Task: estimate the DFT (r2SCAN) result for LaTi2FeO6 (R3).
Answer: net magnetic moment μ 0.30 Bohr magnetons per atom